Simulation summary

MACE-MPA-0 (machine-learned potential) gives FeCoB [Fmmm] (-0.8% biaxial strain in the (100) plane) a volume of 9 Å³ per atom.